Formula, Space group, Case, Theory, Remark, Change in rigid work of separation per N atom relative to the pure crystal [eV], "Critical stress σc for rigid cleavage, estimated at the r²SCAN peak-stress opening [GPa]", "Relative change in maximum cleavage stress with respect to the pristine crystal, estimated at the separation where the r²SCAN traction peaks [%]"
cobalt silicide CoSi2, "Fm-3m, cubic", "cleavage fracture on a (111) plane decorated with N_Si substitutional defects, fluorite-type structure, 2.05 N per nm² or 1 per 4 primitive cells of the plane, neutral cell, cut between atomic planes 1.53 Å apart, with Si outermost on both sides", r²SCAN+rVV10 on r²SCAN geometries, not checked against measurements; r2SCAN probably overstates the clean faces' magnetism, 0.01, 32.5, 2.1